At the r²SCAN+D3(BJ) level, Sn2ZrHf2S10 (P-3m1, no. 164) shows a crystal density of 4.930 g/cm^3, a mean distance to the closest neighbouring atom of 2.553 Å, a unit-cell parameter a of 3.645 Å, a unit-cell parameter c of 29.46 Å and a S-site bond length averaged over the 3 nearest neighbours of 2.553 Å.

At the r²SCAN+D3(BJ) level, IrSnVS6 (Cm, no. 8) shows a crystal density of 5.252 g/cm^3, a mean distance to the closest neighbouring atom of 2.370 Å, a unit-cell parameter a of 13.08 Å, a b of 3.481 Å, a unit-cell parameter c of 8.056 Å and a β angle of the conventional unit cell of 107.2 degrees.

According to r2SCAN meta-GGA, CrRhF6 (P-31c) has a crystal density of 4.920 g/cm^3, a mean distance to the closest neighbouring atom of 1.925 Å, a unit-cell parameter a of 4.819 Å, a unit-cell parameter c of 9.024 Å and a Cr-site bond length averaged over the 6 nearest neighbours of 1.916 Å.

At the DFT (PBEsol) level, PtZnF6 (R-3, no. 148) shows a crystal density of 6.230 g/cm^3, a mean distance to the closest neighbouring atom of 1.955 Å, a unit-cell parameter a of 5.022 Å, a unit-cell parameter c of 13.71 Å and a Zn-site bond length averaged over the 6 nearest neighbours of 2.021 Å. In experiments on it, the density is 6.31 g/cm³ (LiSbF6 type, powder) and a = 4.98, c = 13.83 Å (LiSbF6 type, powder).

At the r2SCAN meta-GGA level, AgCo2Cu2Al5 (C2/m) shows a crystal density of 5.865 g/cm^3, a mean distance to the closest neighbouring atom of 2.445 Å, a unit-cell parameter a of 12.05 Å, a b of 4.030 Å, a unit-cell parameter c of 6.720 Å and a β angle of the conventional unit cell of 122.2 degrees.

According to r2SCAN meta-GGA, BaSrMnSbO6 (F-43m) has a crystal density of 6.422 g/cm^3, a mean distance to the closest neighbouring atom of 2.165 Å, a unit-cell parameter a of 8.014 Å and a Mn-site bond length averaged over the 6 nearest neighbours of 2.011 Å.

According to r2SCAN meta-GGA, ordered Al2S0.5Se2.5 (C2/m, no. 12) has a crystal density of 4.303 g/cm^3, a mean distance to the closest neighbouring atom of 2.474 Å, a unit-cell parameter a of 15.66 Å, a b of 3.637 Å, a unit-cell parameter c of 7.495 Å and a β angle of the conventional unit cell of 104.8 degrees.

According to HSE06 hybrid DFT, ordered Sc0.625Ga0.375N (C222, no. 21) has a crystal density of 5.295 g/cm^3, a mean distance to the closest neighbouring atom of 2.143 Å, a unit-cell parameter a of 6.286 Å, a b of 8.664 Å and a unit-cell parameter c of 6.288 Å.

According to r2SCAN meta-GGA, Mn2InYO7 (Imma, no. 74) has a crystal density of 5.984 g/cm^3, a mean distance to the closest neighbouring atom of 1.952 Å, a unit-cell parameter a of 6.896 Å, a b of 6.990 Å, a unit-cell parameter c of 9.801 Å and a Mn-site bond length averaged over the 6 nearest neighbours of 1.898 Å.

At the r2SCAN meta-GGA level, Co2Lu2Y2Mg3 (C2/m, no. 12) (C2/m atomic arrangement with 75% mixed pairs) shows a crystal density of 5.751 g/cm^3, a mean distance to the closest neighbouring atom of 2.728 Å, a unit-cell parameter a of 16.23 Å, a b of 7.340 Å, a unit-cell parameter c of 7.415 Å and a β angle of the conventional unit cell of 110.1 degrees.

According to r2SCAN meta-GGA, Zn2Hg4MgS7 (Imm2, no. 44) has a crystal density of 5.944 g/cm^3, a mean distance to the closest neighbouring atom of 2.457 Å, a unit-cell parameter a of 4.031 Å, a b of 4.035 Å, a unit-cell parameter c of 40.60 Å and a S-site bond length averaged over the 4 nearest neighbours of 2.487 Å.

At the DFT (PBEsol) level, ordered PbZnSe1.5Te0.5 (P3m1, no. 156) shows a crystal density of 6.301 g/cm^3, a mean distance to the closest neighbouring atom of 2.647 Å, a unit-cell parameter a of 4.098 Å, a unit-cell parameter c of 16.48 Å and a Pb-site bond length averaged over the 4 nearest neighbours of 2.995 Å.